{"compound": "aminated m-HfO2(001) with 3.8 bridging NH2/nm² and 3.8 bridging OH/nm²", "system": "full inhibitor layer of aniline (bound by aniline + NH2* → C6H6N* + NH3), inhibitor coverage 3.8 nm⁻² (molecules), 1.06 nm² cell", "method": "r2SCAN+rVV10", "remark": "the slab has a lower form", "highest occupied level of the slab (relative to vacuum) [eV]": -5.36, "lowest unoccupied level of the slab (relative to vacuum) [eV]": -2.59}
{"compound": "otherwise Cl-covered Si(001)-2×1", "system": "reaction Si3H8(g) → SiH(SiH3)2* + H* (dissociative adsorption) at the two atoms of one dimer (bare Si and bare Si), 2.36 nm² cell", "method": "r2SCAN+rVV10", "remark": "its k-points omit Γ, so the gap may be too wide", "highest occupied level of the slab (before the step, relative to vacuum) [eV]": -6.06, "lowest unoccupied level of the slab (before the step, relative to vacuum) [eV]": -4.90}
{"compound": "slab of Ge(110) whose top-layer atoms are each capped with one H", "system": "etch step (*Ge)(*GeH)2GeH + HF(g) + HF(g) → (*Ge)(*GeH)2GeF + HF(g) + H2(g) (HF replacing H, with a second HF as the proton's relay), lateral cell size: 1.36 nm²", "method": "r2SCAN+rVV10", "remark": "its k-points omit Γ, so the gap may be too wide", "highest occupied level of the slab (before the step, relative to vacuum) [eV]": -4.97, "lowest unoccupied level of the slab (before the step, relative to vacuum) [eV]": -2.84, "highest occupied level of the slab (after the step, with any gaseous product gone, relative to vacuum) [eV]": -5.18}
{"compound": "α-cristobalite SiO2(101) with a surface fluorine density of 4.9 nm⁻²", "system": "etch step (*O)SiF3 + COF2(g) → *OCOF + SiF4(g) (COF2 breaking the last Si-O back bond; once the site has reacted with 2 HF), lateral cell size: 1.63 nm²", "method": "r2SCAN+rVV10", "highest occupied level of the slab (before the step, relative to vacuum) [eV]": -9.17, "lowest unoccupied level of the slab (before the step, relative to vacuum) [eV]": -2.26, "highest occupied level of the slab (after the step, with any gaseous product gone, relative to vacuum) [eV]": -8.83, "lowest unoccupied level of the slab (after the step, with any gaseous product gone, relative to vacuum) [eV]": -2.50}
{"compound": "amorphous Si3N4 with 4.3 F and 4.3 NH per nm²", "system": "etch step (*N)3SiF + HCl(g) → (*N)2SiClF + *NH (HCl breaking the Si-N back bond), at the Si that starts bonded to F at 1.58, N at 1.73, N at 1.77 and N at 1.80 Å, whose 1.77 Å bond breaks, 1.16 nm² cell", "method": "r2SCAN+rVV10", "remark": "one patch of a glass that a learned potential made; one site of one small amorphous model; the surface is metastable, as it has a lower form", "highest occupied level of the slab (before the step, relative to vacuum) [eV]": -6.24, "lowest unoccupied level of the slab (before the step, relative to vacuum) [eV]": -2.20}
{"compound": "Si0.5Ge0.5(100)-(2×1):Cl (one Cl per dimer atom)", "system": "etch step (*Si)2SiCl2 → the surface without it + SiCl2(g) (SiCl2 leaving; once the site has reacted with 1 Cl2), initial coordination shell of Si: two Cl at 2.04 and 2.06 Å, two Si at 2.33 and 2.33 Å, rupture of the 2.33 Å bond, supercell area 1.22 nm²", "method": "r2SCAN+rVV10", "remark": "includes the strain of a crowded layer; its k-points omit Γ, so the gap may be too wide; one random arrangement of the alloy", "highest occupied level of the slab (before the step, relative to vacuum) [eV]": -6.28, "lowest unoccupied level of the slab (before the step, relative to vacuum) [eV]": -4.85, "highest occupied level of the slab (after the step, with any gaseous product gone, relative to vacuum) [eV]": -6.37, "lowest unoccupied level of the slab (after the step, with any gaseous product gone, relative to vacuum) [eV]": -5.58}
{"compound": "a-Al2O3 slab with 7.2 surface OH per nm²", "system": "full inhibitor layer of hexafluoroacetylacetone (enol) (bound by Hhfac + OH* → C5HO2F6* + H2O), inhibitor coverage 2.7 nm⁻² (molecules), 1.11 nm² cell", "method": "r2SCAN+rVV10", "remark": "one patch of a glass that a learned potential made; the slab has a lower form", "highest occupied level of the slab (relative to vacuum) [eV]": -7.06, "lowest unoccupied level of the slab (relative to vacuum) [eV]": -4.25}
{"compound": "initially bare diamond(100), with symmetric dimers (2×1), after adsorbing 2.0 H per nm²", "system": "1.01 nm² cell", "method": "r2SCAN+rVV10", "remark": "r2SCAN+rVV10's magnetism here may be an artefact; this method missed its lab check on level shifts", "highest occupied level of the slab (relative to vacuum) [eV]": -5.66, "lowest unoccupied level of the slab (relative to vacuum) [eV]": -3.81}